compound  space group  case  functional  result
WMoCo6  P-6m2  -  vdW-DF2  net magnetic moment μ 0.23 μB/atom
RbLiF2  C2/c  uniaxially strained by +2% along [100]  PBE  effective mass of electrons 0.54 mₑ
LuTiSeO6  P312  external pressure of 12 GPa  r2SCAN  calculated band gap Eg 0.00 eV
Ag2CuSn  P3m1  -  PET-OMat-S (machine-learned potential)  average volume per atom 18.6 Å^3/atom
WNbCo6  P4/mmm  (001) plane strained biaxially by +3.6%, remaining dimensions unchanged  r2SCAN  ⟨dNN⟩ 2.560 Å; minimum distance from Co to its nearest neighbors 2.541 Å; maximum distance from Co to its first-shell neighbors 2.623 Å
Na6Cl5Br  Cmmm  (010) biaxial strain, ε = -1%  PBE  average volume per atom 23.4 Å^3/atom
Cs2NaAlCl6  Fm-3m  (001) biaxial strain, ε = -1%  PBE+D3(BJ)  elastic strain energy 1.069 meV/atom; mean biaxial stress (tension positive) -0.530 GPa
YSc3AlN5  Cm  (010) biaxial strain, ε = -1%  PET-OMat-S+D3(BJ) (machine-learned potential)  average volume per atom 11.2 Å^3/atom